Compound & System & Functional & Remark & ω$_{harm}$ (intensity-weighted mean) [cm-1] \\
\hline
alpha-cristobalite SiO$_2$ (101) surface carrying 4.9 × 10¹⁴ single silanols/cm² & band of the Si-O stretch of OH bonded to Si (mixed with the bend of OH bonded to Si; motion of the slab's own bonds; the lower in wavenumber of 2 such; 2 modes per cell) at the reacting site after the step Hf-O-H* + HfCl4 → Hf-O-HfCl3* + HCl (earlier: HfCl4 binds at O-H and loses Cl as HCl, then H2O replaces the grafted group's Cl with OH, releasing HCl (three times)), cell covering 1.6 square nanometres & GGA-PBEsol & such values missed their lab check in r2SCAN+rVV10; the product may have lower forms & 887 \\